hybrid DFT (HSE06) gives oxygen vacancy in amorphous In–W–O (In:W = 14:1) (first shell of O site = 4 In, mean, n = 10 sites) (remark: a learned potential made the glass; not checked against measurements) a minimum activation energy for a single vacancy jump, charge state +2 of 0.58 eV.